Computed values

In5Bi2Te(110) (I4/mcm) by r²SCAN+rVV10 → surface energy per unit area 0.43 J/m2